DFT results

With DFT-PBEsol, we obtain for BaSb2O6 [P4/mmm] (remark: without LO-TO splitting) a highest phonon wavenumber at q = 0 (without LO–TO splitting) of 863 cm⁻¹.